Computed values

monoclinic ordered Sc₃AsSe₀.₅S₁.₅ (C2)
functional: r2SCAN meta-GGA
incompressibility: 96 GPa

LaScAl2 (P4/mmm)
functional: HSE06 hybrid DFT
incompressibility: 63 GPa

Sc2Se3 (P-3m1)
functional: rev-vdW-DF2
incompressibility: 34 GPa

tetragonal Rh₄Pt₅ (I4/mmm)
functional: GGA-PBEsol
incompressibility: 292 GPa

orthorhombic Hf₃Co₂Si₂Ge (Cmc2₁)
functional: SevenNet-0 (machine-learned potential)
incompressibility: 166 GPa

monoclinic Y₅AgSe₂S₂ (C2/m)
functional: PET-MAD-S 1.6 (machine-learned potential)
incompressibility: 77 GPa

hexagonal Sr₃PdAl₃Ge₂ (P-62m)
functional: r2SCAN meta-GGA
incompressibility: 58 GPa

tetragonal Sc₅RhIn₄ (P4/mmm)
functional: GGA-PBEsol
incompressibility: 82 GPa